## LiLuTl2 (P4/mmm)
r²SCAN results
remark: the magnetic order is undecided
site magnetic moment (max.): 0.12 μ_B
saturation magnetic polarisation J_s: 0.03 T
absolute spin polarisation at the Fermi level: 1 %
energy gain of the FM state over the most stable alternative spin configuration: 1 meV per magnetic atom